formula; space group; theory; HSE06-calculated position of the strongest infrared absorption line [cm⁻¹]; HSE06 integrated intensity of the strongest infrared band [km/mol per formula unit]; volume-normalized sum of all IR mode intensities calculated with HSE06 [km/mol per Å³]; HSE06 IR intensity ratio I_max/ΣI [%]; frequency of the highest optical mode at Γ calculated with the HSE06 hybrid functional, neglecting LO–TO splitting [cm⁻¹]
CsNO3; Pmmn; HSE06+D3; 1420; 1074; 25.70; 48; 1487